| Crystal | Space group | Case | Theory | Remark | Result | lab value |
|---|---|---|---|---|---|---|
| Pd3Te8 | R-3 | Sn substituting for Pd, 1 in 9 | HSE | - | density of states within about 0.4 eV of the Fermi level 0.439 states/eV per atom | - |
| ScFe12 | No. 139 | ruthenium-on-iron substitution (site 3 of 3), 1 in 24 | GGA-PBEsol | - | density of states within about 0.4 eV of the Fermi level 1.269 states/eV per atom; spin polarisation near the Fermi level 12.24 %; net spin moment of the cell 42.23 μB; largest spin moment on one atom 2.316 μB | - |
| InHS | No. 2 | arsenic-on-sulfur substitution, 1 in 8 | DFT-LDA | doubtful: it includes the strain energy of another functional's geometry | substitution energy 2.13 eV | - |
| Mg4ScTi3Rh4Pt4 | P-42m | - | GGA-PBEsol | doubtful: the cell and its end members may not have kept one structure | energy of mixing from MgScRhPt and MgTiRhPt in the P-42m structure -2.999 meV/atom | - |
| Sc2In3GaN6 | No. 156 | - | r²SCAN | - | computed widest gap near the Fermi level 1.806 eV; computed gap between filled and empty levels 1.806 eV | - |
| AgIn4 | No. 87 | (100) surface plane, 10.3 Å film | PET-OMAD-S (machine-learned potential) | - | surface energy 0.54 J/m² | - |
| MnZnF4 | No. 14 | (010) surface plane, 4.8 Å film | r²SCAN | not the ground state | largest spin moment on one atom 4.591 μB | - |
| NbW2 | No. 227 | sodium-on-niobium substitution, 1 in 8 | WC | doubtful: it includes the strain energy of another functional's geometry | substitution energy 2.70 eV | - |
| V2NiCu | No. 123 | neutral copper-on-nickel antisite defect, 36-atom cell, from the pure elements | MACE-MPA-0 (machine-learned potential) | - | defect formation energy 0.47 eV | - |
| Tl2SiSe3 | No. 2 | iodine-on-selenium substitution (site 3 of 3), 16.7% I | HSE | - | computed widest gap near the Fermi level 1.684 eV; computed gap between filled and empty levels 0.000 eV | undoped Tl2SiSe3 (phase not stated): band gap 2.1 eV |
| MnFe8Pt3 | No. 65 | neutral iron-on-platinum antisite defect (next to 10 Fe and 2 Mn), 24-atom cell | HSE12s | not the ground state; doubtful: the run may have ended in a false, metastable or unconverged electronic or spin state | density of states within about 0.4 eV of the Fermi level 0.272 states/eV per atom; spin polarisation near the Fermi level -34.06 %; net spin moment of the cell 63.91 μB; largest spin moment on one atom 4.085 μB | - |
| Ba2ZnSi2O7 | No. 15 | chlorine-on-oxygen substitution (site 4 of 4), 1 in 14 | GGA-PBEsol | - | net spin moment of the cell 0.926 μB; largest spin moment on one atom 0.101 μB | - |